Simulation summary

formula; symmetry; theory; remark; result; measured
C₁₂H₂₃NO₄; Cc, #9; r2SCAN+rVV10; -; mean atomic volume 7.9 A^3/atom; -
CsRbSr2Bi2; P4mm; r2SCAN+rVV10; -; "average net Bader charge per Cs atom 0.67 e; average net Bader charge per Rb atom 0.74 e; average net Bader charge per Sr atom 1.32 e; average net Bader charge per Bi atom -2.03 e"; -
ZrNb₃C₄; R3̄m, #166; DFT (r2SCAN); -; "reflectance at a wavelength of 450 nm 33 %; reflectance at a wavelength of 550 nm 34 %; reflectance at a wavelength of 633 nm 43 %; reflectance at a wavelength of 650 nm 45 %"; -
Cr2Ni3Rh3; Pmmm; DFT (r2SCAN); -; mean atomic volume 12.4 A^3/atom; -
Na2NpSe3; C2/m; r2SCAN+rVV10; -; maximum sphere-projected spin moment 3.04 Bohr magnetons; -
SrCu2GeS4; C2; DFT (r2SCAN); -; "nearest-neighbour bond length d(Cu–S) 2.21 angstrom; nearest-neighbour bond length d(Ge–S) 2.23 angstrom; nearest-neighbour bond length d(Sr–S) 3.11 angstrom"; -
HfPdAu₄; C2/m, #12; DFT (r2SCAN); -; "Hf 5d orbital occupancy per atom 3.0; centroid of the occupied Hf 5d PDOS (EF = 0) -3.33 eV; Pd 4d orbital occupancy per atom 9.4; centroid of the occupied Pd 4d PDOS (EF = 0) -2.80 eV; Au 5d orbital occupancy per atom 9.6; centroid of the occupied Au 5d PDOS (EF = 0) -4.90 eV"; -
CrRhCl₆; C2, #5; r2SCAN+U+rVV10 shifted to the HSE06 gap; -; "static index of refraction (electronic only) 2.12; high-frequency dielectric constant ε∞ 4.51; 589 nm refractive index 2.22; double refraction at long wavelengths 0.117; birefringence at a wavelength of 589 nm 0.144; Abbe value 15"; -
KMgAsO4·6H2O; Pmn21; r2SCAN+rVV10; -; "mh* (DOS) 18 m_e; hole effective density of states (Nv) at 300 K 2e+21 cm⁻³; E(VB) − E(VB−1) 0.00 eV"; -
Sr2MgAg3Zn4; P-4m2; DFT (r2SCAN); -; "EFG Vzz (Sr) 2.22 ×10²¹ V/m²; asymmetry parameter of the electric field gradient at Sr 0.45; Sr NQCC (absolute value) 16.4 MHz; highest nuclear quadrupole resonance frequency of strontium 2.68 MHz; EFG Vzz (Mg) -0.60 ×10²¹ V/m²; asymmetry parameter of the electric field gradient at Mg 0.00"; -
Sc₂Rh₄GaSn; R3̄m, #166; DFT (r2SCAN); -; "real part of the dielectric constant at a wavelength of 633 nm 0.30; ε2 at 633 nm 17"; -
SrCaZnSb₂; Cmc2₁, #36; r2SCAN+rVV10; -; "bulk/shear modulus ratio 1.52; vl 3.99 km/s; shear wave velocity 2.37 km/s; average elastic wave velocity vm 2.62 km/s; θD 253 K; amorphous limit of the lattice thermal conductivity 0.51 W/mK"; -
La₂ZnIn₃; Fmmm, #69; DFT (r2SCAN); -; "spectral width of the indefinite-permittivity range 0.00 eV; interband ε2 averaged over 800–2500 nm 24"; -
LaY2Cu; P4/mmm; DFT (r2SCAN); -; "average net Bader charge per La atom -0.22 e; average net Bader charge per Y atom 1.05 e; average net Bader charge per Cu atom -1.89 e"; -
W₃Se₂S₄; P6̄m2, #187; r2SCAN+rVV10; -; "W 5d orbital occupancy per atom 4.9; occupied W 5d band centre relative to the VBM -3.65 eV; Se 4p orbital occupancy per atom 4.2; occupied Se 4p band centre relative to the VBM -3.54 eV; S 3p orbital occupancy per atom 4.3; occupied S 3p band centre relative to the VBM -4.25 eV"; -
Ti6PdAl; C2/m; DFT (r2SCAN); -; B0 115 GPa; -
Ta₂AuC; R3̄m, #166; DFT (r2SCAN); metallic, and in good metals electrons carry most of the heat; "bulk/shear modulus ratio 2.35; vl 4.73 km/s; shear wave velocity 2.47 km/s; average elastic wave velocity vm 2.76 km/s; θD 335 K; amorphous limit of the lattice thermal conductivity 0.89 W/mK"; -
Cs₂Zn₃O₄; Ibam, #72; DFT (r2SCAN); -; "EFG Vzz (Cs) 5.81 ×10²¹ V/m²; asymmetry parameter of the electric field gradient at Cs 0.65; Cs NQCC (absolute value) 0.482 MHz; highest nuclear quadrupole resonance frequency of cesium 0.099 MHz; EFG Vzz (O) 3.38 ×10²¹ V/m²; asymmetry parameter of the electric field gradient at O 0.30"; -
Rb₂CuMnI₆; Cm, #8; r2SCAN+U+rVV10; -; mean atomic volume 37.7 A^3/atom; -
Ga₂Se₂S; Cc, #9; DFT (r2SCAN); -; "bulk/shear modulus ratio 1.42; vl 3.82 km/s; shear wave velocity 2.30 km/s; average elastic wave velocity vm 2.54 km/s; θD 261 K; amorphous limit of the lattice thermal conductivity 0.56 W/mK"; -
La₂Pd₃InGa₄; P4̄m2, #115; DFT (r2SCAN); -; B0 98 GPa; -
monoclinic Fe₂(SO₄)₃; -; hybrid DFT (HSE06); -; largest sphere-integrated Fe moment magnitude 4.10 Bohr magnetons; ordered moment = 4.52 μB (monoclinic, for Fe, neutron diffraction)
C₁₁H₁₈O₃S₂; P2₁, #4; r2SCAN+rVV10; -; E(VB) − E(VB−1) 0.00 eV; -
BiMnPtO₆; P4₂nm, #102; hybrid DFT (HSE06); -; calculated energy gap 0.45 eV; -
AgBO2; C2/c; r2SCAN+rVV10; -; "modulus of rigidity 26.3 GPa; Young's modulus 72.3 GPa; Poisson ratio 0.37; mass per unit volume 5.24 g cm⁻³; K 79.4 GPa; A^U 16"; -
MgRh₂P₂; I4/mmm, #139; DFT (r2SCAN); -; "bare Drude plasma energy 2.51 eV; minimum Drude plasma frequency over polarization directions 2.24 eV; lowest volume plasmon energy Ep 3.22 eV; transparency bandwidth above the plasmon resonance 0.00 eV; absorptance averaged over the solar spectrum in the opaque limit 49 %; T_vis of a 10 nm film 26 %"; -
Hf₃AlB₈; P6/mmm, #191; DFT (r2SCAN); -; "imaginary part of the dielectric constant due to interband transitions at 3 eV 14; imaginary part of the dielectric constant due to interband transitions at 5 eV 9.7"; -
CaAu₂BiSb; P2₁/m, #11; r2SCAN+rVV10; -; "Ca 3d projected DOS at the Fermi level (states/eV per Ca atom) 0.091; Au 5d projected DOS at the Fermi level (states/eV per Au atom) 0.043; Bi 6s projected DOS at the Fermi level (states/eV per Bi atom) 0.034; Bi 6p projected DOS at the Fermi level (states/eV per Bi atom) 0.32; Sb 5s projected DOS at the Fermi level (states/eV per Sb atom) 0.012; Sb 5p projected DOS at the Fermi level (states/eV per Sb atom) 0.18"; -
La₈O₈Te₃Se; P4/mmm, #123; DFT (r2SCAN); -; "me* (DOS) 1.0 m_e; effective DOS Nc (T = 300 K) 2.7e+19 cm⁻³; energy separation to the next conduction band 0.09 eV; mh* 0.64 m_e; mh* (DOS) 4.0 m_e; hole effective density of states (Nv) at 300 K 2e+20 cm⁻³"; -
RbBC₄N₄; I4₁/a, #88; r2SCAN shifted to the HSE06 gap; -; "index of refraction at 589 nm for light polarized perpendicular to the c-axis 1.57; index of refraction for c-polarized light (589 nm) 1.55"; -
PuCl₂; P3̄m1, #164; r2SCAN+rVV10; -; "saturation magnetization 0.89 T; spin polarization at EF 100 %"; -
V₂IrSi; Immm, #71; DFT (r2SCAN); -; "imaginary part of the dielectric constant due to interband transitions at 0.5 eV 46; imaginary part of the dielectric constant due to interband transitions at 0.75 eV 28; imaginary part of the dielectric constant due to interband transitions at 1 eV 31; imaginary part of the dielectric constant due to interband transitions at 1.25 eV 32; imaginary part of the dielectric constant due to interband transitions at 1.5 eV 30; imaginary part of the dielectric constant due to interband transitions at 2 eV 24"; -